First-principles data

An In atom (bonded to 6 O; 3.74 Å from the defect) at an O vacancy (charge +2; the missing O was bonded to 4 In; nearest metals In at 2.1 Å, In at 2.3 Å, In at 2.6 Å, In at 2.7 Å and In at 3.3 Å) in amorphous In$_{2}$O$_{3}$ (a-In$_{2}$O$_{3}$) was studied in r²SCAN (remark: such values missed their lab check, which had only other elements; a learned potential made the glass), where its ¹¹⁵In C_Q equals 174 MHz and its EFG tensor asymmetry equals 0.73.

Within r²SCAN, an In atom (bonded to 5 O; 3.92 Å from the defect) at an O vacancy with one H 4.0 Å away (charge -1; as H on metal; the missing O was bonded to 4 In; the metals nearest to the vacant site are In at 1.7 Å, In at 1.9 Å, In at 2.0 Å, Zn at 3.7 Å and Ga at 3.8 Å) in amorphous In-Ga-Zn oxide (In:Ga:Zn = 4:1:1) (remark: such values missed their lab check, which had only other elements; a learned potential made the glass; metals trap two of the electrons, and in HSE06 such forms are almost never as stable as charge +1) is found to have a ¹¹⁵In C_Q of -150 MHz and an EFG tensor asymmetry of 0.06.

Within LAK on r²SCAN geometries, an In atom (bonded to 6 O; to 5 O without the defect; 2.83 Å from the defect) at an O vacancy holding two H (charge +2; as one H on metal and a hydroxyl; the missing O was bonded to 2 Ga and 1 Zn; nearest metals Ga at 1.8 Å, Zn at 1.9 Å, Ga at 2.8 Å, Ga at 3.2 Å and In at 3.5 Å) in amorphous In-Ga-Zn oxide (In:Ga:Zn = 10:1:1) (remark: such values missed their lab check, which had only other elements; a learned potential made the glass) is found to have a ¹¹⁵In C_Q of -327 MHz.

An In atom (bonded to 6 O; 3.63 Å from the defect) at an O vacancy holding one H (charge +1; as H on metal; the missing O was bonded to 3 In and 1 Zn; nearest metals Zn at 1.9 Å, In at 2.1 Å, In at 2.2 Å, In at 2.8 Å and Zn at 3.0 Å) in amorphous indium gallium zinc oxide with an atomic ratio of In:Ga:Zn = 5:1:3 was studied in r²SCAN (remark: such values missed their lab check, which had only other elements; a learned potential made the glass), where its ¹¹⁵In C_Q equals -210 MHz and its EFG tensor asymmetry equals 0.64.

An In atom (neighbours O at 2.16, 2.23, 2.24, 2.27 and 2.29 Å; H at 1.86 Å; nearest metal Zn at 3.16 Å; 1.86 Å from the defect) at an O vacancy holding one H (charge +1; as H on metal; the missing O was bonded to 2 In and 2 Zn; nearest metals Zn at 2.2 Å, Zn at 2.3 Å, In at 2.3 Å, In at 2.6 Å and In at 3.0 Å) in amorphous In-Zn mixed oxide with a molar In-to-Zn ratio of 2:1 was studied in HSE06 on r²SCAN geometries (remark: such values missed their lab check, which had only other elements; a learned potential made the glass), where its ¹¹⁵In C_Q equals -178 MHz and its EFG tensor asymmetry equals 0.82.

An In atom (bonded to 6 O; 3.60 Å from the defect) at an O vacancy (charge +2; the missing O was bonded to 2 In and 1 Ga; nearest metals In at 2.3 Å, In at 2.4 Å, Ga at 3.3 Å, In at 3.4 Å and In at 3.6 Å) in amorphous In-Ga mixed oxide with a molar In-to-Ga ratio of 1:1 was studied in r²SCAN (remark: such values missed their lab check, which had only other elements; a learned potential made the glass), where its ¹¹⁵In C_Q equals 174 MHz and its EFG tensor asymmetry equals 0.88.

Within HSE06 on r²SCAN geometries, an In atom (bonded to 5 O; 2.68 Å from the defect) at interstitial H (charge +1; as a hydroxyl; nearest metals Zn at 2.2 Å, Zn at 2.5 Å, In at 2.7 Å, In at 2.8 Å and Zn at 2.8 Å) in amorphous In-Zn mixed oxide with a molar In-to-Zn ratio of 1:3 (remark: such values missed their lab check, which had only other elements; a learned potential made the glass) is found to have a ¹¹⁵In C_Q of -242 MHz.

An In atom (neighbours O at 2.09, 2.14, 2.14, 2.19, 2.30 and 2.49 Å; nearest metal Ga at 3.25 Å; 2.03 Å from the defect) at an O vacancy (charge +2; the missing O was bonded to 2 In and 1 Ga; nearest metals In at 2.0 Å, In at 2.1 Å, Ga at 2.4 Å, In at 2.9 Å and Ga at 3.4 Å) in amorphous In-Ga mixed oxide with a molar In-to-Ga ratio of 2:1 was studied in LAK on r²SCAN geometries (remark: such values missed their lab check, which had only other elements; a learned potential made the glass; includes a lasting rearrangement of the glass), where its ¹¹⁵In C_Q equals -235 MHz and its EFG tensor asymmetry equals 0.73.

Within HSE06 on r²SCAN geometries, an In atom (bonded to 6 O; 2.70 Å from the defect) at interstitial H (charge +1; as a hydroxyl; nearest metals Zn at 2.4 Å, Zn at 2.4 Å, In at 2.7 Å, In at 2.9 Å and Ga at 3.0 Å) in amorphous indium gallium zinc oxide with an atomic ratio of In:Ga:Zn = 3:1:1 (remark: such values missed their lab check, which had only other elements; a learned potential made the glass) is found to have a ¹¹⁵In C_Q of -179 MHz.

An In atom (bonded to 5 O; to 6 O without the defect; 2.26 Å from the defect) at an O vacancy (charge 0; the missing O was bonded to 3 In and 1 Ga; nearest metals In at 1.9 Å, In at 2.1 Å, In at 2.3 Å, Ga at 2.9 Å and Zn at 3.3 Å) in amorphous indium gallium zinc oxide with an atomic ratio of In:Ga:Zn = 3:1:2 was studied in r²SCAN (remark: such values missed their lab check, which had only other elements; a learned potential made the glass), where its ¹¹⁵In C_Q equals -171 MHz and its EFG tensor asymmetry equals 0.64.

An In atom (bonded to 6 O; to 5 O without the defect; 2.99 Å from the defect) at an O vacancy (charge +2; the missing O was bonded to 4 In; nearest metals In at 2.2 Å, In at 2.4 Å, In at 2.5 Å, In at 2.5 Å and In at 3.0 Å) in amorphous indium gallium zinc oxide with an atomic ratio of In:Ga:Zn = 3:2:1 was studied in LAK on r²SCAN geometries (remark: such values missed their lab check, which had only other elements; a learned potential made the glass), where its ¹¹⁵In C_Q equals 230 MHz.

Within LAK on r²SCAN geometries, an In atom (with a share of the trapped electrons; neighbours O at 2.10, 2.13 and 2.21 Å; nearest metal Zn at 3.01 Å; 2.43 Å from the defect) at interstitial H (charge -1; as a hydroxyl; nearest metals In at 2.4 Å, In at 2.7 Å, In at 2.8 Å, In at 2.8 Å and Zn at 3.2 Å) in amorphous In-Zn oxide (In:Zn = 5:1) (remark: such values missed their lab check, which had only other elements; a learned potential made the glass; it may ionize in a larger cell; metals trap two of the electrons, and in HSE06 such forms are almost never as stable as charge +1; includes a lasting rearrangement of the glass) is found to have a ¹¹⁵In C_Q of -318 MHz and an EFG tensor asymmetry of 0.73.

An In atom (bonded to 6 O; 3.63 Å from the defect) at interstitial H (charge -1; as H on metal; nearest metals Zn at 1.6 Å, Ga at 1.8 Å, Ga at 2.6 Å, Ga at 3.2 Å and In at 3.2 Å) in amorphous In-Ga-Zn oxide (In:Ga:Zn = 1:2:1) was studied in r²SCAN (remark: such values missed their lab check, which had only other elements; a learned potential made the glass; usually not the lowest form at this charge; includes a lasting rearrangement of the glass), where its ¹¹⁵In C_Q equals 287 MHz and its EFG tensor asymmetry equals 0.58.

Within LAK on r²SCAN geometries, an In atom (bonded to 5 O; 3.28 Å from the defect) at an O vacancy with one H 2.7 Å away (charge -1; as H on metal; the missing O was bonded to 2 In and 1 Zn; the metals nearest to the vacant site are Zn at 1.7 Å, In at 1.7 Å, In at 2.3 Å, Zn at 3.2 Å and In at 3.3 Å) in InGaZnO$_{4}$ (amorphous, low density, 5.53 g/cm³) (remark: such values missed their lab check, which had only other elements; a learned potential made the glass; metals trap two of the electrons, and in HSE06 such forms are almost never as stable as charge +1) is found to have a ¹¹⁵In C_Q of -398 MHz.

An In atom (bonded to 4 O; to 5 O without the defect; 3.25 Å from the defect) at an O vacancy holding one H (charge -1; as H on metal; the missing O was bonded to 1 Ga and 2 Zn; nearest metals Zn at 1.4 Å, Ga at 1.8 Å, Zn at 2.0 Å, Zn at 3.4 Å and In at 3.6 Å) in amorphous indium gallium zinc oxide with an atomic ratio of In:Ga:Zn = 1:1:4 was studied in LAK on r²SCAN geometries (remark: such values missed their lab check, which had only other elements; a learned potential made the glass; it may ionize in a larger cell; metals trap two of the electrons, and in HSE06 such forms are almost never as stable as charge +1), where its ¹¹⁵In C_Q equals 210 MHz.

Within LAK on r²SCAN geometries, an In atom (bonded to 6 O; to 5 O without the defect; 2.80 Å from the defect) at interstitial H (charge -1; as a hydroxyl; nearest metals Ga at 2.4 Å, Ga at 2.5 Å, Ga at 2.6 Å, Ga at 2.6 Å and In at 2.8 Å) in amorphous In-Ga mixed oxide with a molar In-to-Ga ratio of 1:2 (remark: such values missed their lab check, which had only other elements; a learned potential made the glass; metals trap two of the electrons, and in HSE06 such forms are almost never as stable as charge +1; includes a lasting rearrangement of the glass; the sign means little, as η is near 1) is found to have a ¹¹⁵In C_Q of -232 MHz.